Calculated properties

## O_3c vacancy with Nb and La neighbors in HfO2 under Δμ(O) = −3 eV
HSE06 results
depth of the first electron: 2.67 eV
relaxation energy of the first electron: 1.01 eV
correlation energy U: 0.567 eV
binding energy: 1.14 eV